compound & system & method & remark & result \\
\hline
Ta substituting for Ir at the Σ5 (310)[001] symmetric tilt grain boundary in CsCl-type IrAl & one solute atom per 0.85 nm² & RPBE & not checked against measurements & Rice-Wang change in the work of separation per solute atom (negative if embrittling) (solute left where the cleavage finds it) 1.08 eV \\
reactant complex of the gas-phase oxidative addition IrCp(CO) + Cl2 → IrCpCl2(CO) & triplet state & PW6B95-D3(BJ)//ωB97X-D3(BJ) & not checked against measurements; strong spin-orbit coupling is left out & enthalpy at 298 K relative to the separated reactants -4.8 kJ/mol \\